Simulation summary

Task: estimate the r2SCAN meta-GGA result for an O atom (bonded to 1 In, 1 Ga and 1 Zn; 3.16 Å from the defect) at interstitial H (charge +1; as a hydroxyl; nearest metals Zn at 2.4 Å, Ga at 2.6 Å, Zn at 2.6 Å, Zn at 2.7 Å and In at 2.8 Å) in amorphous mixed oxide of indium, gallium and zinc in the atomic proportions 5:1:6 (remark: such values missed their lab check; a learned potential made the glass).
Answer: ¹⁷O quadrupolar coupling constant C_Q 3.37 MHz and EFG asymmetry parameter η 0.48

Task: estimate the LAK on r²SCAN geometries result for an O atom (bonded to 2 Ga and 1 Zn; 3.94 Å from the defect) at interstitial H (charge +1; as a hydroxyl; nearest metals Ga at 2.3 Å, Ga at 2.4 Å, Zn at 2.5 Å, Zn at 2.6 Å and Ga at 3.1 Å) in amorphous mixed oxide of indium, gallium and zinc in the atomic proportions 1:4:1 (remark: such values missed their lab check; a learned potential made the glass; the sign means little, as η is near 1).
Answer: ¹⁷O quadrupolar coupling constant C_Q 4.19 MHz

Q: What does r2SCAN meta-GGA give for an O atom (bonded to 2 In and 1 Ga; 3.21 Å from the defect) at an O vacancy holding one H (charge -1; as H on metal; the missing O was bonded to 1 In and 2 Ga; nearest metals Ga at 1.7 Å, Ga at 1.9 Å, In at 1.9 Å, In at 3.2 Å and In at 3.3 Å) in amorphous In-Ga oxide (In:Ga = 2:1) (remark: such values missed their lab check; a learned potential made the glass; it may ionize in a larger cell; metals trap two of the electrons, and in HSE06 such forms are almost never as stable as charge +1)?
A: The ¹⁷O quadrupolar coupling constant C_Q is 4.85 MHz and the EFG asymmetry parameter η is 0.50.

Q: What does LAK on r²SCAN geometries give for an O atom (bonded to 2 Ga and 2 Zn; 3.97 Å from the defect) at an O vacancy holding one H (charge +1; as H on metal; the missing O was bonded to 3 Ga; nearest metals Ga at 1.6 Å, Ga at 2.0 Å, Ga at 3.0 Å, Ga at 3.1 Å and Zn at 3.3 Å) in amorphous gallium zinc oxide with an atomic Ga:Zn ratio of 5:1 (remark: such values missed their lab check; a learned potential made the glass; includes a lasting rearrangement of the glass; the sign means little, as η is near 1)?
A: The ¹⁷O quadrupolar coupling constant C_Q is 2.58 MHz.